First-principles data

Formula; Space group; Case; Method; Result
Ba2LaO6Ta; C2/m; -2% equibiaxial strain in (001); evGW0@r²SCAN; calculated electronic band gap 5.28 eV
GaIn3Sb4Se4; Cm; -; r²SCAN+D3(BJ); electron effective mass m* 0.30 m_0